r2SCAN shifted to the HSE06 gap run on Sm2Be2GeO7 (P-421m) (remark: 4f levels left out) finished: direct absorption onset at α = 1 μm⁻¹ = 6.36 eV, computed blueshift of the absorption onset from the bandgap = 0.04 eV, direct absorption onset at α = 10 μm⁻¹ = 7.01 eV, coefficient of direct absorption for 589 nm light = 0.00 per μm, ideal solar cell efficiency η (thickness L = 0.5 μm, direct absorption) = 0.0 %